Compound, Symmetry, Case, Functional, r2SCAN superconducting critical temperature from the anisotropic Eliashberg equations with any spin–orbit coupling (SOC) correction applied [K]
MoGeAs, C2/m, spin-orbit: if heavy, anisotropic Eliashberg theory in r²SCAN, 0.0
hexagonal NaSc2S3, "P63/mmc, no. 194", -, anisotropic Eliashberg theory in r²SCAN, 0.2
LaPd2Al3, P6/mmm, -, anisotropic Eliashberg theory in r²SCAN, 0.8
NiZnAl4, I41/amd, -, anisotropic Eliashberg theory in r²SCAN, 0.0
Sr2ZnAl3, Cm, -, anisotropic Eliashberg theory in r²SCAN, 0.0
monoclinic Pd5Ge2, "C2/c, no. 15", -, anisotropic Eliashberg theory in r²SCAN, 0.4
D011 NiAl3, -, -, anisotropic Eliashberg theory in r²SCAN, 0.0
hexagonal HoCd2, "P6/mmm, no. 191", -, anisotropic Eliashberg theory in r²SCAN, 1.8